Computed values

| Crystal | Symmetry | Case | Method | Electron effective mass m* [m_e] |
|---|---|---|---|---|
| α-krypton difluoride | I4/mmm | at 2 GPa | vdW-DF2 | 1.02 |
| Cs4Au2PAs | Amm2 | - | DFT (r2SCAN) | 0.42 |
| CS14 | R-3m | at 6 GPa | rVV10 | 0.53 |
| rhombohedral BeZn4Se2Te3 | R3m | - | DFT (PBEsol) | 0.11 |